Formula  Space group  Functional  Result
tetragonal CoPd3Sc4  No. 123  r²SCAN  net magnetization 0.0 μB per atom
orthorhombic As6Ca5Ge2  No. 55  r²SCAN  C11 75.8 GPa; C12 45.3 GPa; C13 17.5 GPa; C22 80.6 GPa; C23 29.7 GPa; C33 111 GPa